Computed values

[r2SCAN] Hf4C2BiSe [P-6m2]: reflectance (450 nm) = 44 %, reflectance (550 nm) = 53 %, reflectance (633 nm) = 53 %, reflectance (650 nm) = 54 %
[r²SCAN+U] OsCoSrO6 [P312, #149]: electrons per atom (filled shells, Co 3d) = 7.1, band centre from the valence band top (filled shells, Co 3d) = -2.88 eV, electrons per atom (filled shells, Os 5d) = 4.8, band centre from the valence band top (filled shells, Os 5d) = -5.99 eV, electrons per atom (filled shells, O 2p) = 4.9, band centre from the valence band top (filled shells, O 2p) = -3.87 eV
[r2SCAN] VNbGe4 [C2/m, #12]: electrons per atom (filled shells, Ge 4p) = 2.7, band centre from the Fermi level (filled shells, Ge 4p) = -3.58 eV
[r²SCAN+rVV10 shifted to the HSE06 gap] KSb2 [C2/m, #12]: refractive index at 589 nm (at 22° from c) = 3.20, refractive index at 589 nm (at 17° from a) = 4.76, refractive index at 589 nm (along b) = 5.01
[r2SCAN] NdCo2Ge2 [I4/mmm]: mean Bader basin volume (Nd) = 19.0 Å³, mean Bader basin volume (Co) = 13.8 Å³, mean Bader basin volume (Ge) = 18.3 Å³
[r²SCAN+U] Cs2Np3O14Se2 [P-1, #2]: energy above hull = 0.0 meV/atom, density = 5.53 g/cm³
[r2SCAN] Sc3Co2Ge7 [Cmmm]: permittivity at 633 nm (ε1) = 0.59, permittivity at 633 nm (ε2) = 28
[r2SCAN] Au10Pt2Sr [Fmmm, #69]: electrons per atom (filled shells, Pt 5d) = 9.2, band centre from the Fermi level (filled shells, Pt 5d) = -2.74 eV, electrons per atom (filled shells, Au 5d) = 9.8, band centre from the Fermi level (filled shells, Au 5d) = -4.16 eV
[HSE06] In5AgTe4Se4 [P-42m, #111]: calculated least direct gap = 0.88 eV, calculated band gap with spin-orbit coupling = 0.72 eV, calculated least direct gap with spin-orbit coupling = 0.72 eV
[r2SCAN] Ga4Au2Mg3 [C2/m, #12]: formation energy = -0.33 eV per atom
[r²SCAN+rVV10] CdBaSb [C2/m, #12]: nearest neighbours (Cd–Cd) = 2.87 Å, nearest neighbours (Cd–Sb) = 2.95 Å, nearest neighbours (Ba–Sb) = 3.46 Å
[r²SCAN+rVV10] RhGe2Te2Se2 [C2/m]: field gradient Vzz (Rh) = 3.92 ×10²¹ V/m², field gradient's asymmetry (Rh) = 0.08, field gradient Vzz (Ge) = -11.0 ×10²¹ V/m², field gradient's asymmetry (Ge) = 0.12, quadrupole coupling size (Ge) = 52.3 MHz, highest NQR line (Ge) = 8.71 MHz